DFT results

Q: What does PET-MAD-S 1.6+D3(BJ) (machine-learned potential) give for Sn3SiO8 (space group P-4m2) (at 2.5 GPa)?
A: The lowest zone-center optical phonon frequency (negative if imaginary) is -252.5 cm^-1.

Q: What does RPA@r2SCAN give for MgRhPdZn (space group F-43m)?
A: The E_f is -0.6 eV per atom.

Q: What does PBEsol+D3(BJ) give for La2CuSi (space group Amm2)?
A: The E_f is -0.5 eV per atom.

Q: What does HSE06 give for Fe5Pb (space group P-3m1)?
A: The net magnetic moment μ is 2.4 μ_B/atom.

Task: estimate the WC result for LiScNiGe (space group F-43m) (on the lattice of LiScNiSi).
Answer: maximum atom-resolved spin moment 0.000 Bohr magnetons

Q: What does PBEsol+D3 give for HgCd2SSe2 (space group P3m1)?
A: The compression modulus is 59 GPa.

Task: estimate the GGA-PBEsol result for BaCa2MgO (space group P4/mmm).
Answer: compression modulus 37 GPa

Q: What does WC give for Rb2VF4 (space group I4/mmm) (+1% biaxial strain in the (001) plane)?
A: The maximum atom-resolved spin moment is 2.685 Bohr magnetons.

Task: estimate the GGA-PBEsol result for Na3VS2Se2 (space group Fmm2).
Answer: E_f -1.0 eV per atom

Q: What does BEEF-vdW give for Ni2AuAg (space group Fm-3m) (on the lattice of Ni2AuSn)?
A: The lowest zone-center optical phonon frequency (negative if imaginary) is 111.6 cm^-1.

Task: estimate the MS2 result for CsH2I (space group Pmmn) (+1.6% biaxial strain in the (001) plane).
Answer: mean atomic volume 32 Å3/atom

Q: What does vdW-DF3-opt2 give for ScNi5Al4 (space group P4/mmm)?
A: The mean atomic volume is 13 Å3/atom.